Computed values

formula	system	theory	Bader atomic charge Q(N) of the reacting atom in the transition-state structure [e]	Bader atomic charge Q(In) of the reacting atom in the transition-state structure [e]	Bader atomic charge Q(C) of the reacting atom in the transition-state structure [e]	Bader atomic charge Q(H) of the reacting atom in the transition-state structure [e]
bare InN(000-1)-2×2 surface with In adatoms	reaction CH4(g) → CH3* + H* (dissociative adsorption; CH3 goes to the In adatom and H to the N rest atom) at an adatom and the nearest rest atom (bare In and bare N), surface supercell of 1.30 nm²	r2SCAN+rVV10	-1.29	0.97	-0.14	0.26